Computed values

* GaAl6N3P4 (space group R3m, rhombohedral), neutral Vac_Al (site 1 of 6), periodic cell with 42 atoms: SCAN (remark: doubtful) net spin magnetic moment per cell 0.375 μ_B, maximum local spin moment 0.058 μ_B
* CaAuGa, (100)-oriented film, ~8 Å thick, indexed on the ordered crystal's axes, outermost Ca replaced by Ba: rev-vdW-DF2 calculated band-gap energy 0.0 eV
* In3AlAs3Sb (space group Pm): GW (G₀W₀@r²SCAN) calculated largest gap near E_F 0.451 eV, calculated electronic gap between occupied and empty levels 0.451 eV
* Ta2O5 (space group Cmmm, orthorhombic): HISS+SOC calculated largest gap near E_F 4.450 eV, calculated electronic gap between occupied and empty levels 4.450 eV [experimental value: Ta2O5 (phase not stated): band gap = 3.9 eV]
* CdZn3S2Se2(010) slab (space group Cm, monoclinic), t_film = 4.0 Å: LDA (remark: doubtful: it includes the strain energy of another functional's geometry) surface energy 0.5 J/m2
* Sc6AsP2Sb3 (space group C2/m, monoclinic): optB88-vdW (remark: doubtful: it includes the strain energy of another functional's geometry) ΔH_f -1.2 eV/atom
* K2HfH2F4 (space group Amm2, orthorhombic): SevenNet-l3i5 (machine-learned potential) ΔH_f -2.3 eV/atom
* HfMoFe4 (space group F-43m, cubic), Sc_Hf, 1-in-4 replacement: MACE-MPA-0 (machine-learned potential) substitutional energy 0.3 eV
* Pb5SnS6(110) slab (space group P2/m, monoclinic), t_film = 3.6 Å: PBEsol calculated lowest direct band-gap energy E_dir 0.342 eV
* TaW3Al12 (space group Immm, orthorhombic): r²SCAN V/N 15 Å³ per atom
* PdAu4Ag5 (space group P4/mmm), neutral Pd-on-Au antisite (site 2 of 2), 40-atom cell: r²SCAN density of states N(E) averaged over approximately E_F ± 0.4 eV 0.305 states/eV per atom
* Hf4O(010) slab (space group Fdd2, orthorhombic), t_film = 13.9 Å: r²SCAN mean distance to the closest neighbouring atom 2.228 angstrom, height difference between the highest and lowest nuclei in the film 12.78 angstrom, closest atom–atom distance 2.078 angstrom
* Mn2Au3Al (space group P4mm): MACE-MPA-0 (machine-learned potential) (remark: without LO-TO splitting) top zone-centre optical mode 238 cm^-1
* NbTe4 (space group C2/c), Au substituting for Nb, 1 in 6: HSE06 calculated electronic gap between occupied and empty levels 0.000 eV
* InTiF5(010) slab (space group Imm2, orthorhombic), t_film = 4.5 Å: HSE06 calculated lowest direct band-gap energy E_dir 4.248 eV
* Li2PbGeCl6 (space group R3, rhombohedral): r²SCAN C33 22.34 GPa, C44 6.83 GPa, ν_VRH 0.295, speed of sound (longitudinal, polycrystalline) 2.679 km/s, S-wave velocity of the polycrystalline material 1.444 km/s, θ_D from elastic constants 165.0 K
* SrLaAgSe3(100) slab (space group P2_1/m, monoclinic), t_film = 15.3 Å: r²SCAN CBM depth below vacuum 3.7 eV
* La2Au4GaGe3 (space group P-4m2, tetragonal), Tl_Ga, 1-in-4 replacement: r²SCAN substitutional energy 1.0 eV
* cubic CaSiO3 perovskite (space group Pm-3m, cubic), Ir_Ca, 1-in-7 replacement: DD-RSH-CAM (remark: doubtful) calculated largest gap near E_F 5.017 eV
* BiMnO3(001) slab (space group Pnma, orthorhombic), t_film = 8.1 Å: HSE06 net magnetization 0.8 μB per atom
* Sc4BiTe3 (space group Pmm2): HISS calculated band-gap energy 0.0 eV
* La2GeBr2 (space group P-3m1, trigonal), neutral Br_La, 35-atom host supercell, chemical potentials taken from the elemental phases: LDA (remark: doubtful: it includes the strain energy of another functional's geometry) E_f 2.4 eV
* Ti6Bi2N (space group P-3m1, trigonal), neutral O_i, 27-atom host supercell, chemical potentials taken from the elemental phases: r²SCAN E_f -4.2 eV
* CrGaSe3 (space group P2_1/m, monoclinic): rVV10 net magnetization 0.6 μB per atom